At the r2SCAN level, the Ba-Sr-Zn compound BaSr2Zn3 (space group P4/mmm, #123) shows a nearest neighbours (Sr–Zn) of 3.36 Å and a nearest neighbours (Ba–Zn) of 3.52 Å.